With r²SCAN, we obtain for Cu₅Pt₆ [#1] a density of 16.34 g/cm³, an energy above competing phases of 45 meV/atom, a cohesive energy of 4.98 eV/atom and a states at Fermi level of 0.64 per eV per atom.
With r²SCAN, we obtain for Ga₂Ta₃ [#213] a shear modulus of 98 GPa and a Young's modulus of 249 GPa.
With HSE06, we obtain for B₂O₆SnTi [#148] a calculated least direct gap of 3.27 eV.
With r2SCAN+rVV10, we obtain for Pb₂Se₄Zr [#55] a volume of 28.0 Å³ per atom.
With r2SCAN+rVV10, we obtain for the (001) surface of Zr4AlN2 [Cmcm] a surface energy of 2.18 J/m².
With r²SCAN, we obtain for Cs₂O₈P₂Ti [#62] a density of 3.54 g/cm³, an energy above competing phases of 8 meV/atom and a cohesive energy of 5.41 eV/atom.
Calculations on the (0001) surface of C40 TiSi2 [P6222] with r²SCAN yield a surface energy of 1.88 J/m².
With r2SCAN+rVV10, we obtain for BaBi₂Ga [#66] a shear modulus of 13 GPa and a Young's modulus of 34 GPa.